First-principles data

[DFT (r2SCAN)] perovskite gadolinium nickelate (No. 62), (121) surface plane, top layer 4 O, then O: E_surf = 1.39 J m⁻²